Computed values

revPBE predicts that a (010) slab of SnGeS2 in Cm (slab thickness = 7.8 Å) has an E_vac − E_CBM of 3.59 eV.